{"compound": "subsurface interstitial B under the Si/Ti-terminated Ti5Si3(0001) surface", "system": "2.1 B atoms/nm², most stable site 2.15 to 4.3 Å deep", "method": "rev-vdW-DF2", "vibrational frequency of B in the fixed host (lowest of three modes) [cm⁻¹]": 544, "vibrational frequency of B in the fixed host (middle of three modes) [cm⁻¹]": 549, "vibrational frequency of B in the fixed host (highest of three modes) [cm⁻¹]": 551}
{"compound": "B/Rh(110) penetration TS", "system": "1.6 B atoms/nm², between its most stable site on the surface and that up to 2.15 Å deep", "method": "rev-vdW-DF2", "vibrational frequency of B in the fixed host (lower of two modes across the path) [cm⁻¹]": 414, "vibrational frequency of B in the fixed host (higher of two modes across the path) [cm⁻¹]": 650}